{"compound": "PdRu6Nb5 (010)", "space_group": "Immm, no. 71", "system": "10.1 Å film", "method": "HSEsol", "calculated energy gap [eV]": 0.00}
{"compound": "Al6CuPt3 (11-20)", "space_group": "P3m1, no. 156", "system": "4.2 Å film", "method": "HSE03", "calculated energy gap [eV]": 0.00}
{"compound": "ordered Y4BiTe0.5S2.5", "space_group": "Immm, no. 71", "method": "DFT (PBEsol)", "calculated energy gap [eV]": 0.00}
{"compound": "lead(II) oxide", "space_group": "P4/nmm, no. 129", "measured": "band gap = 1.9 eV (litharge (α, tetragonal))", "method": "HSE06+D3", "calculated energy gap [eV]": 2.15}
{"compound": "ordered Ta0.5Nb0.5W", "space_group": "Fm-3m, no. 225", "method": "HSE06 hybrid DFT", "calculated energy gap [eV]": 0.00}
{"compound": "Hf5Zr2N2", "space_group": "C2/m", "system": "(010) surface, 6.6 Å film", "method": "r2SCAN meta-GGA", "calculated energy gap [eV]": 0.00}
{"compound": "ZnLi3Co8Ge4", "space_group": "I4/mmm, no. 139", "method": "HSEsol", "calculated energy gap [eV]": 0.00}
{"compound": "Ag4Sr (100)", "space_group": "I4/mmm, no. 139", "system": "6.4 Å film", "method": "HSE06 hybrid DFT", "calculated energy gap [eV]": 0.00}